beta-Si3N4, Si-site Sn (SnSi), charge state -2, Sn relaxed off-center, resembling an interstitial–vacancy pair
functional: PBEsol
remark: its small supercell probably lowers the symmetry
shortest Sn–N distance among the neighbors of Sn and of its initial site: 2.13 angstrom
stretching constant k(Sn–N) for the nearest N among atoms neighboring Sn or its starting site: 8.0 eV/Å²
length of each of the 2nd through 3rd shortest Sn–N contacts, counting neighbors of Sn and of its unrelaxed position: 2.18 angstrom
spring constant for stretching between tin and each of the 2nd through 3rd closest nitrogen atoms adjacent to it or to its initial position: 6.2 eV/Å²
4th shortest Sn···N contact distance among N atoms adjacent to Sn or to its initial position: 3.62 angstrom
Sn–N stretching force constant for the 4th nearest N among the neighbors of Sn and of its initial site: -0.6 eV/Å²